Simulation summary

[r2SCAN+rVV10] AsCdRb (No. 194): enthalpy of formation = -0.5 eV per atom
[r²SCAN] Ga2MgP4Si (No. 121): enthalpy of formation = -0.5 eV per atom
[r2SCAN+U] GeMo31NO47 (No. 1): enthalpy of formation = -1.9 eV per atom
[r²SCAN] Nb4S4Ta (No. 87): enthalpy of formation = -1.0 eV per atom
[r2SCAN+rVV10] In4SnS8 (R3m): enthalpy of formation = -0.7 eV per atom
[r2SCAN+rVV10] BaCaF10Y2 (No. 139): enthalpy of formation = -4.4 eV per atom
[r2SCAN+rVV10] Sb3Te6Y (No. 11): enthalpy of formation = -0.5 eV per atom
[HSE06+D3] Se2TlY (No. 227): enthalpy of formation = -1.5 eV per atom